At the PET-OMat-S (machine-learned potential) level, AgNiP (I4/mmm) shows a Hill shear modulus of 11.68 GPa, a VRH Young's modulus of 33.84 GPa, a stiffness matrix element C11 of 158.2 GPa, a stiffness matrix element C12 of 66.18 GPa, a stiffness matrix element C13 of 95.05 GPa and a stiffness matrix element C33 of 173.5 GPa.

At the PET-OMat-S (machine-learned potential) level, Co2Ga3Mn (P4/mmm) shows a mean atomic volume of 12.5 Å³ per atom.

According to optB88-vdW, CaPt3Sc2 (P4/mmm) has a density of states N(E) averaged over approximately EF ± 0.2 eV of 0.558 states/eV per atom.

At the PBEsol level, Hg3S2Te (C2) shows a wavenumber of the lowest-lying optical phonon at the Brillouin zone centre (negative if imaginary) of 23.40 cm⁻¹.